DFT results

[DFT (LDA)] Y4SbAsSe2 (P2/m, No. 10), Ga_As defect, 1 out of 4: density of electronic states g(E) within roughly 0.4 eV on either side of the Fermi level = 0.334 states/eV per atom
[DFT (LDA)] BaMg4GeSi2 (P4/mmm, No. 123), Mg_Ge⁰ defect, relative to the pure elements, supercell of 32 atoms: E_f = 2.25 eV
[MACE-MPA-0 (machine-learned potential)] AuAlS2 (P4_2/m, No. 84): E_f = -0.69 eV/atom
[DFT (PBEsol)] Y5Au2Sb (I4/mcm, No. 140), Y_i⁰ defect, relative to the pure elements, supercell of 32 atoms: E_f = 3.06 eV